Computed values

RPA@r²SCAN predicts that tetragonal ordered Rb0.5K0.5HCl2 (No. 97) has an energy relative to the composition-weighted average of KHCl2 and RbHCl2 in their I4/mcm forms of 4.687 meV per atom.